Calculated properties

* Au$_2$AgIn$_2$Sn (#115), (001) in-plane biaxial strain of -0.75%: PET-OMAD-S (machine-learned potential) lowest q = 0 optical phonon frequency ν$_{opt}$ (minus sign if imaginary) 35.22 cm-1
* Ti$_3$Se$_2$S$_4$ (#12): r2SCAN+D3(BJ) lowest q = 0 optical phonon frequency ν$_{opt}$ (minus sign if imaginary) 99.56 cm-1
* S (#12): rVV10 lowest q = 0 optical phonon frequency ν$_{opt}$ (minus sign if imaginary) 28.69 cm-1
* TiPd$_3$Si$_8$ (#221), with the lattice vectors of NiPd$_3$Si$_8$: PBEsol lowest q = 0 optical phonon frequency ν$_{opt}$ (minus sign if imaginary) -125.2 cm-1
* Sr$_2$CoZnO$_2$Se$_2$ (#156), -1.5% [11$\bar{2}$0] uniaxial strain, lateral dimensions fixed: PBEsol (remark: not the ground state) lowest q = 0 optical phonon frequency ν$_{opt}$ (minus sign if imaginary) 58.99 cm-1
* W2Ni (Cmmm), on the lattice of W2Mo: PBEsol lowest q = 0 optical phonon frequency ν$_{opt}$ (minus sign if imaginary) -55.65 cm-1
* Ni$_2$In$_3$ (#164), +2% biaxial strain parallel to (11$\bar{2}$0), zero out-of-plane strain: r²SCAN lowest q = 0 optical phonon frequency ν$_{opt}$ (minus sign if imaginary) 102.4 cm-1
* In$_5$NAs$_3$Sb (#160): SevenNet-0 (machine-learned potential) lowest q = 0 optical phonon frequency ν$_{opt}$ (minus sign if imaginary) 21.27 cm-1